Calculated properties

Formula; Space group; System; Method; Result
tetragonal Zr3Pd4Sb4; I-42m, No. 121; -; r2SCANh; net magnetization 0.00 μB/atom
orthorhombic CaInSb; Cmcm, No. 63; -; HSE06 with spin-orbit coupling; calculated electronic band gap 0.00 eV
orthorhombic Y3Ag; Pnma, No. 62; (230) facet; r2SCAN; work function 3.11 eV
Ag3Sb; Pmmn; (012) surface; r2SCAN; work function 4.24 eV